First-principles data

According to DFT-PBEsol, monoclinic Al2Ba3GeSi (C2/c, #15) has an E_form of -0.44 eV/atom. According to hybrid DFT (HSE06), Cd2Cu3Si (P63/mmc) (remark: doubtful: it includes the strain energy of another functional's geometry) has an E_form of -0.03 eV/atom.